Computed values

HSE06 predicts that Ti on Al's site next to interstitial H in wurtzite AlN (space group P63mc) (charge -2, spin 1, about Cs symmetry, nucleus: Al with 4 N at 1.83 to 1.91 Å, 3.23 Å from the atom with the most spin, mean of 2 alike) (remark: the isotropic part lacks core polarization) has an a_iso(²⁷Al) of 5.45 MHz and a ²⁷Al anisotropic hyperfine constant b (A∥ = a + 2b) of 0.52 MHz.
r2SCAN on HSE06 geometries predicts that the Mg_Al-Zn_Al complex in alpha-Al2O3 (space group R-3c) (charge +1, spin 3/2, about C1 symmetry, nucleus: Al with 6 O at 1.83 to 1.99 Å, 6.6 Å from the atom with the most spin) (remark: the isotropic part lacks core polarization) has an a_iso(²⁷Al) of -6.86 MHz and a ²⁷Al anisotropic hyperfine constant b (A∥ = a + 2b) of 0.29 MHz.